Simulation summary

Q: What does r²SCAN + one-dimensional multiphonon theory with HSE06 coupling give for Pd on Al's site in wurtzite AlN (P63mc) (net spin 1 μB at charge +2 and 2 μB at charge +1) (remark: one charge would lose its carrier to a band; other routes probably dominate; such values missed their lab check badly, and real capture can be far faster)?
A: The hole capture cross section by direct multiphonon emission at 300 K for the defect in charge state +1 is 1.8e-23 cm².